Computed values

- Si (Fd-3m), cleavage through a sheet of Ge on Si sites in the (100) plane, 1.69 Ge per nm² or 1 per 4 primitive cells of the plane, neutral cell, cut between atomic planes 1.36 Å apart: r2SCAN+rVV10 on r2SCAN geometries (remark: not checked against measurements) E_seg per Ge atom (bulk → relaxed cleavage surface, negative values weaken cohesion) -0.34 eV, relative shift of the relaxed separation work from the pure-crystal value -2.9 %, relaxed work of separation W_sep (both surfaces combined) 3.11 J m-2